[r2SCAN meta-GGA] HgCd₄S₃Se₂ in Imm2, orthorhombic, cell parameters taken from HgZn₄S₃Se₂: hole conductivity effective mass (directional harmonic mean) = 0.271 m₀
[DFT-LDA] K₆AsBi in P6̄m2, hexagonal (remark: doubtful: it includes the strain energy of another functional's geometry): formation energy from the elements = -0.4 eV/atom
[r2SCAN meta-GGA] Ti2Ni2In in P4/mbm: ρ = 7.379 g/cm^3, mean distance to the closest neighbouring atom = 2.557 Å, cell length a = 6.939 Å, unit cell dimension c = 3.065 Å, average Ni-site bond length (11 nearest neighbors) = 2.672 Å
[DFT-LDA] Zn₃N₂ (zinc nitride) in P3̄m1, trigonal: formation energy from the elements = 0.1 eV/atom; vs expt.: Zn3N2 (Ia-3): formation enthalpy = -5.4 kcal/mol (298.15 K)
[PET-OMat-S (machine-learned potential)] Ti3VMoC5 in Cm: formation energy from the elements = -0.7 eV/atom
[r2SCAN-L] Al₅Cd in Pmma, orthorhombic, cell parameters taken from Al₅Zn: density of states within about 0.4 eV of the Fermi energy = 0.350 states/eV per atom
[BEEF-vdW] Nb₈Ta₃AlMo₄ in Pm3̄m, cubic: V/N = 17 A^3/atom
[HSE06 hybrid DFT] Mg₂RuCu in P4/mmm, tetragonal, (110) in-plane biaxial strain of +2%: calculated band gap Eg = 0.0 eV
[PET-OMat-S (machine-learned potential)] Au₆CdSb in Pmm2, orthorhombic: GH = 15.78 GPa, VRH Young's modulus = 45.14 GPa, ν (Hill average) = 0.430, longitudinal wave speed cL in a polycrystal = 2.907 km/s, aggregate shear-wave velocity VS = 1.016 km/s, ΘD (elastic) = 128.3 K
[DFT-LDA] Zn₈SeTe₇ in Pmm2, orthorhombic, applied [100]–[001] shear of +3.6% (remark: doubtful): absorption index k at 193 nm = 2.461
[PET-MAD-S 1.6 (machine-learned potential)] CaYCu2Sn2 in P-3m1: formation energy from the elements = -0.6 eV/atom
[rMS-RPBEl] FeGaO₄ in P2₁/c, monoclinic (remark: not the ground state): total magnetic moment per atom = 0.5 μ_B/atom
[N12-SX] HfZr₃Se₆Te₂ in P3m1, trigonal: calculated band gap Eg = 0.0 eV
[DFT (PBEsol)] InGaO3 in C2/c (remark: doubtful): hole conductivity effective mass (directional harmonic mean) = 2.320 m₀
[AFQMC] AsSeF in P2₁, monoclinic: cohesive energy of the solid = 3.102 eV/atom
[HSE06 hybrid DFT] SiO2 in P6322, -2.4% uniaxial strain along [0001]: conduction-band effective mass = 0.58 m₀; vs expt.: SiO2 (amorphous): electron mass = 0.5 m_e (film, tunnelling effective mass, thermally grown thin oxide, Fowler-Nordheim tunnelling)